Computed values

With r²SCAN molecular dynamics, we obtain for the recoil ejection of AlF2 from the surface of a-Al<sub>2</sub>O<sub>3</sub> with OH (reconstructed) + 7.2 HF nm⁻² (11.28 eV recoil of AlF<sub>2</sub> as a whole along the outward surface normal, with 1 Al-O and 2 Al-F bonds to the surface and Al 1.99 Å below the highest atom, 1.11 nm² cell, 0 K, single trajectory) (remark: may be off, as the trajectory didn't conserve energy well; a learned potential made the glass) an ejection angle from the surface normal as the AlF<sub>3</sub> clears the surface of 15 degrees, a lateral kinetic energy of AlF<sub>3</sub> as it clears the surface of 0.13 eV, an internal kinetic energy of AlF<sub>3</sub> at the moment of escape of 1.46 eV, an E<sub>kin</sub> of the slab at the instant the ejected AlF<sub>3</sub> clears the surface of 2.24 eV and a max. displacement in the slab as the AlF<sub>3</sub> group gets clear of 3.16 Å.